DFT results

Task: estimate the LDA result for Ca2AlNbO6 (#87) (remark: doubtful: it includes the strain energy of another functional's geometry).
Answer: energy of formation -3.4 eV per atom

Task: estimate the PBEsol result for Sr2PtAl (#38).
Answer: energy of formation -0.6 eV per atom

Task: estimate the r2SCAN+SOC result for Nb6AlIn2C3 (#8) (remark: doubtful: it includes the strain energy of another functional's geometry).
Answer: energy of formation -0.6 eV per atom

Task: estimate the PBEsol result for Sc2GaC (#160).
Answer: energy of formation -0.6 eV per atom

Task: estimate the PBEsol result for Cs2RbAlF6 (Fm-3m).
Answer: energy of formation -3.2 eV per atom

Task: estimate the LDA result for InSb3SeTe5 (#160).
Answer: energy of formation -0.2 eV per atom

Task: estimate the PBEsol result for SrThI6 (#148).
Answer: energy of formation -1.6 eV per atom

Q: What does r2SCAN give for V4AuCuC2 (#187)?
A: The energy of formation is -0.4 eV per atom.